LiAcS2 (R-3m); r2SCAN; electronic dielectric permittivity ε$_{el}$ (r2SCAN meta-GGA): 5.03
NiMnTe2 (P-3m1); r2SCAN; ΔE$_{f}$: -0.32 eV/atom
Li₂S₃U (C2/m); HSE06; ΔE$_{f}$: -1.75 eV/atom
LaThPN$_{4}$ (#6); r2SCAN+rVV10; cell volume per atom: 14.2 A^3/atom